First-principles data

| Formula | Space group | Theory | Remark | Enthalpy of formation [eV/atom] |
|---|---|---|---|---|
| YTaN2O | Pnma, #62 | SevenNet-l3i5 (machine-learned potential) | - | -1.9 |
| BaBiSbB2O7 | R3, #146 | HSE06 | - | -2.1 |
| intermetallic Ru2CoNi | P-6m2, #187 | LDA | doubtful: it includes the strain energy of another functional's geometry | 0.1 |
| intermetallic RhCo | I41/amd, #141 | PBEsol | - | 0.1 |
| Sr3PdP4 (strontium palladium phosphide) | Immm, #71 | PBEsol | - | -1.0 |
| intermetallic MgZr3Sc3Sn | Pm, #6 | SCAN+rVV10 | - | -0.2 |
| InAl4P2As3 | Imm2, #44 | optB86b-vdW | doubtful: it includes the strain energy of another functional's geometry | -0.5 |
| intermetallic Ru6CuRhAl16 | C2/m, #12 | PBEsol | - | -0.6 |
| Lu2ZrTiO7 (lutetium zirconium titanium oxide) | Imma, #74 | revTPSS | - | -3.4 |
| Ag4SbSe4 | C2/m, #12 | r2SCAN | doubtful: it includes the strain energy of another functional's geometry | -0.1 |
| PdPt3Ge2 (palladium platinum germanide) | Pmc21, #26 | r2SCAN | - | -0.4 |
| Rb2CdZn2S4 | C2/m | PBEsol | - | -0.9 |
| intermetallic Cs3Rb2CuBi2 | R-3m, #166 | r2SCAN | - | -0.4 |
| NaAgCdSe2 (sodium silver cadmium selenide) | P3m1, #156 | r2SCAN | doubtful: it includes the strain energy of another functional's geometry | -0.7 |
| intermetallic FePt3Ni2 | P-1, #2 | MACE-MPA-0 (machine-learned potential) | - | -0.1 |
| Te6AsP7 | Pm, #6 | rev-vdW-DF2 | - | 0.2 |